First-principles data

With TASK, we obtain for an N vacancy near the interface of SiO<sub>2</sub> on polar GaN surfaces (3.2 Å into GaN from interface 2, N-polarity (000-1) face of GaN touching SiO<sub>2</sub>, 4 bonds to Ga) (remark: one site in one model; not converged with the cell's size; the same calculation in HSE06 missed its lab check) a transition level above valence band of GaN (+3/+1) of 0.50 eV.
Calculations on a recoiling B atom in BN (hexagonal BN structure, bonded to 3 N, 192-atom cell at 0 K, at r2SCAN+rVV10's lattice, kicked along [-0.46 -0.54 1 -0.4], 46° from pointing at a bonded neighbour, on a line that passes 1.0 Å from the N atom 1.0 Å ahead) with r2SCAN molecular dynamics yield a farthest excursion of the struck atom (after a recoil of 11.9 eV) of 1.32 Å, a farthest excursion of the struck atom (after a recoil of 14.3 eV) of 1.57 Å, a farthest excursion of the struck atom (after a recoil of 17.2 eV) of 1.93 Å, a farthest excursion of the struck atom (after a recoil of 20.6 eV) of 2.65 Å, a farthest excursion of the struck atom (after a recoil of 22.6 eV) of 3.00 Å and a farthest excursion of the struck atom (after a recoil of 24.8 eV) of 4.15 Å.